First-principles data

In2Sc3GaN6 in Pm, monoclinic was studied in LAK, where its electron effective mass equals 0.28 m_0.